Computed values

CaMn2P2 (P-3m1), spin-paired calculation | AM05 | density of states N(E) averaged over approximately E_F ± 0.4 eV 1.125 states/eV per atom